Simulation summary

* 3C-SiC (No. 216), H incorporated on the C sublattice, 1E20 defects/cm3 of charge +1, H shifted off its lattice site (interstitial-like, adjacent vacancy), phonon scattering by carriers not included: HSE06 (partly with r²SCAN force constants) + T-matrix and Boltzmann transport (remark: the same calculation in r2SCAN missed its lab check on dopants that give free carriers; the defect's scattering is probably a little low; may not be converged in the phonon mesh; from a small supercell, whose images affect the defect strongly) loss of lattice thermal conductivity (LTC) at 300 K 66 %, 300 K thermal resistivity rise due to defects 3.6 m K/kW
* BN (No. 216), H interstitial, 0 charge state, S = 1/2, near-C3v symmetry: HSE integrated spin density summed over all B sites 0.56 electrons, integrated spin density summed over all H sites 0.15 electrons, integrated spin density summed over all N sites 0.28 electrons
* 2H-MoSe2, P interstitial: r²SCAN+rVV10 (remark: this charge state isn't settled) Bader charge of the P atom in charge state +1 -0.24 e
* lithium nickel phosphide Li2Ni12P7 (No. 174), r2SCAN-relaxed structure: r²SCAN + Boltzmann transport with a constant mean free path (remark: not checked against measurements) transverse orbital magnetoresistance Δρ/ρ at Bλ = 100 T nm (averaged over three axes) 2.2 %, transverse orbital magnetoresistance Δρ/ρ at Bλ = 1000 T nm (averaged over three axes) 66 %, longitudinal Lorentz-force magnetoresistance Δρ/ρ0 (three-axis mean, B × mean free path = 100 T nm) 1.1 %, longitudinal Lorentz-force magnetoresistance Δρ/ρ0 (three-axis mean, B × mean free path = 1000 T nm) 23 %
* a-InGaZnO4 (cooling rate 3 K/ps), O atom (bonded to 1 In, 1 Ga and 1 Zn; 3.63 Å from the defect) at an O vacancy holding one H (charge +1; as H on metal; the missing O was bonded to 1 In, 1 Ga and 1 Zn; nearest metals In at 1.7 Å, Ga at 2.1 Å, Zn at 2.2 Å, Zn at 2.8 Å and Ga at 3.0 Å): r²SCAN (remark: such values missed their lab check; a learned potential made the glass) nuclear quadrupole coupling constant C_Q of ¹⁷O 4.97 MHz, EFG asymmetry parameter η 0.23
* C2H4* on Ru(10-11): RPBE//rev-vdW-DF2 (remark: the same calculation in rev-vdW-DF2 missed its lab check) adsorption energy, with more negative values meaning stronger binding -0.77 eV, formation energy with CH4(g) and H2(g) as reference states 1.65 eV
* Lu4PdGa12 (Im-3m), r2SCAN structure: r²SCAN + Boltzmann transport with a constant mean free path (remark: this method missed its lab check; the bands' parts of the mean Hall coefficient nearly cancel, so unequal scattering could change even its sign) 1/(e·abs(mean RH)) at 295 K 1.73 ×10²² cm⁻³, Hall mobility at 295 K divided by the mean free path in nm 1.26 cm²/Vs
* OH⁻ attack in water that opens the Si(OH)2O(SiH2O) ring (a cluster mimicking strained SiO2) at the Si–O bond of Si(OH)2-O, 3 additional explicit water molecules, 1 M etchant, associative pathway, not the lowest path found: ωB97M-V/SMD//B3LYP-D4 (remark: this method missed its lab check) effective activation Gibbs energy at 25 °C (maximum rise above the lowest preceding minimum, reactants included) 40.8 kJ/mol
* Co substituting for Al at the Σ3 (112)[1-10] symmetric tilt grain boundary in CsCl-type RuAl, 1.15 solute atoms per nm²: LDA + Landauer transport (remark: the same calculation in r2SCAN missed its lab check on pure metals' clean boundaries; what a magnetic solute adds depends strongly on the functional; the functionals differ on the solute's moment; may not be converged; its magnetic state is unsure) spin-up channel area-specific resistance 1.63 fΩ m², AR_↓ 1.63 fΩ m²
* HfO2 with an amorphous structure, reaction Hf-O + H2O → Hf-OH + H-O of one molecule with one Hf-O bond, at one 2.21 Å bond picked as typical, with the attacked Hf bonded to 6 O, and the leaving O to 4 Hf at angles of 92°, 97° and 121° to the bond, at the transition state: r²SCAN+rVV10 (remark: a learned potential made the glass; other bonds change too) Hf–O distance (attacked atom to leaving atom) 2.49 Å, distance from the molecule-derived O to the attacked Hf site 2.41 Å, interatomic distance between the reacting molecule's O and the migrating H 1.12 Å, distance between the leaving O and the transferred H 1.24 Å
* Ni vacancy on Al-terminated D513 Ni2Al3(0001), most stable bulk-truncated termination: GGA-PBEsol (remark: the same calculation in r2SCAN missed its lab check on pure metals' adatoms; this ideal face wouldn't be stable in equilibrium) energy barrier to migration 2.09 eV, sum of formation and migration energies for diffusion, stoichiometric composition at 300 °C 2.50 eV
* silylation channel of the gas-phase HfCl4 + SiHCl3 reaction leading to Hf(SiCl3)Cl3 + HCl: ωB97M-V//ωB97X-D3(BJ) Eckart tunnelling correction κ for the highest-energy TS at 100 °C 1.1, Eckart tunnelling correction κ for the highest-energy TS at 200 °C 1.1, Eckart tunnelling correction κ for the highest-energy TS at 300 °C 1, Eckart tunnelling correction κ for the highest-energy TS at 400 °C 1
* gaseous InCl2(NH3), name: amminedichloroindium: binary-encounter-Bethe (BEB) theory on Hartree-Fock orbitals with an ωB97M-V threshold (remark: not checked against measurements) total electron impact ionisation cross-section at 10 eV 0.266 Å², total electron impact ionisation cross-section at 12 eV 0.644 Å², total electron impact ionisation cross-section at 15 eV 2.57 Å², total electron impact ionisation cross-section at 20 eV 5.54 Å², total electron impact ionisation cross-section at 30 eV 9.41 Å², total electron impact ionisation cross-section at 50 eV 12.6 Å²
* dissociation of adsorbed cyclo[CH2CH2CH2CHCH] into cyclo[CH2CH2CHCHCH]* and H* on Ni/Si-terminated NiSi(111): harmonic transition-state theory on RPBE//rev-vdW-DF2 log10 of the forward rate constant in s⁻¹ at 200 °C 1.8, log10 of the forward rate constant in s⁻¹ at 300 °C 3.8, log10 of the forward rate constant in s⁻¹ at 400 °C 5.3, log10 kb (s⁻¹ per site, unit coverages) at 300 °C -0.4, reactive sticking coefficient at 300 °C (log10) -8.4
* clean tungsten (110) surface, reaction HfI4 → HfI3* + I* at a full inhibitor layer of butanethiol (bound by BuSH → C4H9* + S* + ½ H2; 2.7 per nm²), less one molecule per cell,, 1.48 nm² supercell, gas pressure 10 Pa: transition-state theory on optB88-vdW//r²SCAN+rVV10 (remark: not checked against measurements; from a constrained structure, not a true saddle; the inhibitors move aside, over an unknown barrier; with estimated vibrations) Arrhenius Ea of the reaction from the adsorbed state at 250 °C 0.03 eV, log10(k/s⁻¹) from the adsorbed state at 250 °C 12.9, base-10 logarithm of the reverse rate coefficient in s⁻¹ at 250 °C 11.7, log10 of the forward turnover frequency in s⁻¹ at 250 °C, neglecting the reverse reaction 3.9
* the transition state in the aqueous cleavage of the Si-Ge bond of SiH2(GeH3)-GeH3 (a cluster model of SiGe) by acid hydrolysis with H3O⁺, 3 further explicit waters, etchant at 1 mol/L, direct path with no adduct; at this point: Si-O forms, Si-Ge breaks and 2 H transfers: ωB97M-V/SMD//B3LYP-D4 Si-Ge WBO (bond to leaving group) 0.29, net atomic charge of the silicon centre from intrinsic atomic orbitals 0.74 e, IAO charge q(Ge) of the leaving atom -0.26 e, Wiberg bond order (WBO) of the forming silicon–oxygen bond 0.53
* am-SiO2 with a surface OH concentration of 4.1 per nm², C atom (in a molecule with no bond to the surface; bonded to 2 H, C and Si) of intact adsorbed Si(nPr)(OMe)3, coverage = 0.69/nm2: r²SCAN ΔSCF on r²SCAN+rVV10 geometries (remark: not checked against measurements; one small patch, and a learned potential made the glass; the surface is metastable, as it has a lower form) core-level C 1s binding-energy shift (relative to C bonded to 2 H, C and Si in gaseous Si(nPr)(OMe)3) -0.27 eV, initial-state part of the C 1s shift (relative to C bonded to 2 H, C and Si in gaseous Si(nPr)(OMe)3) 0.51 eV, final-state (screening) part of the C 1s shift (relative to C bonded to 2 H, C and Si in gaseous Si(nPr)(OMe)3) -0.78 eV
* gas-phase dissociation ZrCl2(OtBu) → ZrCl(OtBu) + Cl: ωB97M-V//ωB97X-D3(BJ) (remark: not checked against measurements; a ground state's spin is unsure) D_0 5.44 eV
* one Sr atom on free-standing monolayer 1H-MoS2 with two S vacancies, one in each face and as close as they can be, where it lands: r²SCAN+rVV10 net Bader charge of Sr 1.53 e, Hirshfeld spin moment of Sr 0.00 μ_B, N↑ − N↓ 0 μ_B, nearest-neighbour Sr–S distance 3.18 Å, nearest-neighbour Sr–Mo distance 3.30 Å
* reaction MoCp(CO)2(NO)* → MoCp(CO)2* + NO* on Mo(110) precovered with 4.6 H per nm², cell cross-section 1.75 nm^2: harmonic transition-state theory on r²SCAN+rVV10//rev-vdW-DF2 (remark: the same calculation in rev-vdW-DF2 missed its lab check on clean surfaces' barriers; only an estimate, as no saddle converged; may be too fast, as any rise to the separated fragments isn't counted) log10 of the forward rate constant in s⁻¹ at 200 °C 6.6, log10 of the forward rate constant in s⁻¹ at 300 °C 7.7, log10 of the forward rate constant in s⁻¹ at 400 °C 8.5, log₁₀ of the reaction probability per gas-surface collision at 300 °C, without blocking by the layer 0.0
* gas-phase electron-impact dissociative ionization NiO(OH) + e⁻ → OH⁺ + NiO + 2e⁻: B2GP-PLYP-D3(BJ)//ωB97X-D3(BJ) (remark: not checked against measurements; spin-contaminated) thermochemical threshold at 0 K 16.71 eV
* SiO2 on Si(001) under 1.5% biaxial tension, O atom (bonded to 1 H at 0.96 Å and 1 Si at 1.61 Å with an angle of 121°; 5.3 Å into the amorphous SiO2 from the interface) in a stack: HSE (remark: one small model of the interface) ground-state O partial charge from intrinsic atomic orbitals -0.86 e
* CF3COOH on clean Rh(111), molecularly adsorbed at 1.01 per nm²: r²SCAN+rVV10 total Bader charge summed over the adsorbate atoms, net of nuclear charge -0.64 e, change in work function on adsorption (ΔΦ) 0.13 eV
* amorphous indium gallium oxide with an atomic In:Ga ratio of 1:1, O atom (bonded to 4 In; 3.67 Å from the defect) at interstitial H (charge +1; as a hydroxyl; nearest metals In at 2.7 Å, In at 2.7 Å, In at 2.9 Å, Ga at 2.9 Å and In at 3.0 Å): r²SCAN (remark: not checked against measurements; a learned potential made the glass; without the cell's charged background, about 0.2 eV higher per unit of positive charge; with the core hole its sign may differ) initial-state O 1s core-level shift (CLS) from the mean O binding energy in the defect-free film 0.10 eV, ΔEB(O 1s, initial state) with respect to the same site in the defect-free cell -0.01 eV